Computed values

tetragonal Ti4CoCu8Al3 (P4/mmm, No. 123), +1.6% biaxial strain in the (001) plane, other dimensions held
functional: PET-OMat-S (machine-learned potential)
energy relative to the unstrained structure: 5.333 meV per atom
mean in-plane stress σ∥ (positive = tensile): 3.799 GPa

orthorhombic Mn5Ni (Amm2, No. 38), +1% uniaxial strain along [010]
functional: MEAM (force field)
energy relative to the unstrained structure: 0.494 meV per atom
uniaxial tensile stress (negative in compression): 1.282 GPa

tetragonal Fe3Pt2Pd3 (P-4m2, No. 115), +4.5% biaxial strain in the (001) plane, other dimensions held
functional: MACE-MPA-0 (machine-learned potential)
energy relative to the unstrained structure: 65.11 meV per atom
mean in-plane stress σ∥ (positive = tensile): 14.24 GPa

Fe2CoPd (Cmmm), +1.5% biaxial strain in the (001) plane
functional: PET-OMat-S (machine-learned potential)
energy relative to the unstrained structure: 4.101 meV per atom
mean in-plane stress σ∥ (positive = tensile): 3.457 GPa

tetragonal Ba2SnGeO6 (P4/mmm, No. 123), -1.2% biaxial strain in the (001) plane
functional: MACE-MPA-0 (machine-learned potential)
energy relative to the unstrained structure: 3.332 meV per atom
mean in-plane stress σ∥ (positive = tensile): -3.345 GPa

triclinic Sn2Te3 (P1, No. 1), +1% biaxial strain in the (001) plane
functional: PBEsol
energy relative to the unstrained structure: 1.005 meV per atom
mean in-plane stress σ∥ (positive = tensile): 0.530 GPa

Fe2ZnSi (P4/mmm), +1.5% uniaxial strain along [001]
functional: PET-OMat-S (machine-learned potential)
energy relative to the unstrained structure: 0.634 meV per atom
uniaxial tensile stress (negative in compression): 1.213 GPa

monoclinic BaSnCuSe3 (P21/m, No. 11), +2% biaxial strain in the (010) plane
functional: MACE-MPA-0 (machine-learned potential)
energy relative to the unstrained structure: 3.500 meV per atom
mean in-plane stress σ∥ (positive = tensile): 0.923 GPa

trigonal La2Au6Al (P-3m1, No. 164), +1.6% uniaxial strain along [0001], other dimensions held
functional: r2SCAN
remark: doubtful
energy relative to the unstrained structure: 2.465 meV per atom

tetragonal Ba2HfO4 (I4/mmm, No. 139), -1% biaxial strain in the (110) plane
functional: MACE-MPA-0 (machine-learned potential)
energy relative to the unstrained structure: 2.424 meV per atom
mean in-plane stress σ∥ (positive = tensile): -2.305 GPa

monoclinic Cd5ZnS2Te4 (Cm, No. 8), +3% biaxial strain in the (001) plane, other dimensions held
functional: PET-OMat-S (machine-learned potential)
energy relative to the unstrained structure: 15.51 meV per atom
mean in-plane stress σ∥ (positive = tensile): 2.467 GPa

hexagonal Hf3Rh2PdAl3 (P-62m, No. 189), -3% biaxial strain in the (0001) plane, other dimensions held
functional: PBEsol
remark: doubtful
energy relative to the unstrained structure: 36.55 meV per atom

HfTi2Cr2N5 (R3m), -3.6% biaxial strain in the (10-10) plane
functional: SevenNet-0 (machine-learned potential)
energy relative to the unstrained structure: 19.79 meV per atom
mean in-plane stress σ∥ (positive = tensile): -9.179 GPa

monoclinic PbCd2ZnSe4 (Cm, No. 8), -0.8% biaxial strain in the (010) plane
functional: MACE-MPA-0 (machine-learned potential)
energy relative to the unstrained structure: 0.667 meV per atom
mean in-plane stress σ∥ (positive = tensile): -0.436 GPa

dhcp Al, +0.75% biaxial strain in the (0001) plane
functional: PET-MAD-S 1.6 (machine-learned potential)
energy relative to the unstrained structure: 0.833 meV per atom
mean in-plane stress σ∥ (positive = tensile): 1.101 GPa

tetragonal LaPtPdIn2 (P4/nmm, No. 129), +2.25% shear strain between [110] and [001]
functional: PBEsol
energy relative to the unstrained structure: 1.042 meV per atom

MnB4 (Pnnm), +0.75% uniaxial strain along [001]
functional: MACE-MPA-0 (machine-learned potential)
energy relative to the unstrained structure: 0.372 meV per atom
uniaxial tensile stress (negative in compression): 2.171 GPa

scheelite ZrGeO4, +6.75% shear strain between [100] and [001]
functional: r2SCAN
energy relative to the unstrained structure: 11.92 meV per atom
shear stress component: 5.312 GPa

orthorhombic Al4GaNP4 (Imm2, No. 44), +2% uniaxial strain along [001]
functional: GFN1-xTB (tight binding)
energy relative to the unstrained structure: 1.649 meV per atom
uniaxial tensile stress (negative in compression): 1.364 GPa

trigonal Cu2Al3 (P-3m1, No. 164), +1.6% uniaxial strain along [1-100]
functional: PET-OMAD-S (machine-learned potential)
energy relative to the unstrained structure: 1.048 meV per atom
uniaxial tensile stress (negative in compression): 1.381 GPa

Sn3Bi2Se3Te3 (C2/m), +3% biaxial strain in the (010) plane, other dimensions held
functional: MACE-MPA-0 (machine-learned potential)
energy relative to the unstrained structure: 14.78 meV per atom
mean in-plane stress σ∥ (positive = tensile): 2.299 GPa

rhombohedral BiFeO3 (R3c, No. 161), +5.4% shear strain between [1-100] and [11-20]
functional: CHGNet 0.3.0 (machine-learned potential)
energy relative to the unstrained structure: 4.081 meV per atom
shear stress component: 1.826 GPa

tetragonal FeCuGa2 (P4/mmm, No. 123), +2.4% uniaxial strain along [001], other dimensions held
functional: SevenNet-0 (machine-learned potential)
energy relative to the unstrained structure: 2.894 meV per atom
uniaxial tensile stress (negative in compression): 2.877 GPa

orthorhombic ZrTi7N4 (Amm2, No. 38), +0.8% uniaxial strain along [100]
functional: PET-OMat-S (machine-learned potential)
energy relative to the unstrained structure: 0.841 meV per atom
uniaxial tensile stress (negative in compression): 2.599 GPa

trigonal Nb2WSi3C6 (P3m1, No. 156), +6.75% shear strain between [11-20] and [0001]
functional: r2SCAN
energy relative to the unstrained structure: 9.061 meV per atom
shear stress component: 2.935 GPa

HgZn3S3Te (R3m), +1.6% biaxial strain in the (0001) plane, other dimensions held
functional: r2SCAN
energy relative to the unstrained structure: 4.743 meV per atom
mean in-plane stress σ∥ (positive = tensile): 2.084 GPa

PtSi2O4 (P21/c), -3% uniaxial strain along [100]
functional: r2SCAN+rVV10
energy relative to the unstrained structure: 10.29 meV per atom
uniaxial tensile stress (negative in compression): -10.33 GPa

monoclinic C6F4I2 (P21/c, No. 14), +2% biaxial strain in the (001) plane
functional: PET-MAD-S 1.6+D3(BJ) (machine-learned potential)
energy relative to the unstrained structure: 0.305 meV per atom
mean in-plane stress σ∥ (positive = tensile): 0.071 GPa

orthorhombic Fe5Co2Ni (Cmm2, No. 35), +2% uniaxial strain along [100]
functional: PET-OMat-S (machine-learned potential)
energy relative to the unstrained structure: 0.880 meV per atom
uniaxial tensile stress (negative in compression): 1.190 GPa

monoclinic Cs4Pb4I3Cl9 (Pm, No. 6), +3% biaxial strain in the (100) plane
functional: PET-OMat-S (machine-learned potential)
energy relative to the unstrained structure: 3.504 meV per atom
mean in-plane stress σ∥ (positive = tensile): 0.425 GPa

α′-Ag3In (Pm-3m), +3.6% uniaxial strain along [111], other dimensions held
functional: PET-OMat-S (machine-learned potential)
energy relative to the unstrained structure: 7.592 meV per atom
uniaxial tensile stress (negative in compression): 3.250 GPa

rhombohedral AlGa3O6 (R3, No. 146), +1% biaxial strain in the (0001) plane
functional: CHGNet 0.3.0 (machine-learned potential)
energy relative to the unstrained structure: 2.429 meV per atom
mean in-plane stress σ∥ (positive = tensile): 3.909 GPa